First-principles data

We ran HSE06+BSE on Li3NbS3Te (space group R3m) (+2% biaxial strain in the (0001) plane) and found that its binding energy Eb of the lowest-energy direct exciton is 1.857 eV and its EX (lowest bright state) is 1.963 eV.

We ran DFT-HSE06 on AgCu2SbTe4 (space group I-42m) (+1.5% biaxial strain in the (110) plane) and found that its total energy per atom referenced to zero strain is 3.488 meV/atom and its average in-plane stress (σxx + σyy)/2 (tensile > 0) is 1.232 GPa.

When calcite calcium carbonate (space group R-3c) ((10-10) in-plane biaxial strain of +2.25%) is calculated with GW (G0W0 from HSE06), the computed Eg (direct) is 8.882 eV.

When Al3Ga4PAs6 (space group R3m) is calculated with DFT-PBEsol (remark: without LO-TO splitting), the ω_max(Γ) is 403 cm-1.